DFT results

When BiRbTe₂ in P6₃/mmc, #194 is calculated with GGA-PBEsol, the shear modulus (Hill average) is 14.60 GPa, the Young's modulus (Hill average) is 37.16 GPa, the elastic constant C11 is 44.54 GPa, the elastic constant C12 is 18.60 GPa and the elastic constant C13 is 18.46 GPa.
We ran r2SCAN+rVV10 on MoWS₃Te in P2₁/m, #11 and found that its energy of formation is -0.80 eV per atom.
We ran GGA-PBE on LiNbO3-type manganese(II) titanate (ε_biax = +3% in the (0001) plane) and found that its calculated band gap is 1.27 eV.
When HfZr4O10 in I4/m is calculated with SevenNet-l3i5 (machine-learned potential), the elastic constant C44 is 61.09 GPa.
When CaPb2Sn3O9 in P4mm is calculated with GGA-PBEsol (remark: doubtful), the hole mass (harmonic mean over directions) is 1.624 m_e.
When vacancy-ordered double perovskite Rb2SnBr6 in Fm-3m (+1% biaxial strain in the (110) plane) is calculated with RPBE, the volume is 42.9 Å³ per atom.
We ran PW91 on Ag4Cu3In3 in Amm2 (at 20 GPa) and found that its density of states within about 0.2 eV of the Fermi level is 0.246 states/eV per atom.
When B2 AlNi in Pm-3m is calculated with WC, the density of states within about 0.2 eV of the Fermi level is 0.425 states/eV per atom and the mean Fermi velocity is 7.246 10⁵ m/s.
We ran r²SCAN on Si4GeC3 in P-43m (+2% uniaxial strain along [111], other dimensions held) (remark: doubtful) and found that its density of states within about 0.2 eV of the Fermi level is 0.081 states/eV per atom.
When PbSr₃F₈ in Pm-3m, #221 is calculated with GGA-PBE (remark: without LO-TO splitting), the top optical phonon is 339 cm⁻¹.
When wurtzite silicon carbide is calculated with PET-OMat-S (machine-learned potential), the energy of formation is -0.26 eV per atom. As measured, SiC (cubic, beta, F-43m) has a formation enthalpy of -65.3 kJ/mol (298.15 K).
When Cd₂Co₂N in Cmmm, #65 is calculated with GGA-PBEsol (remark: not the ground state), the energy of formation is 0.23 eV per atom.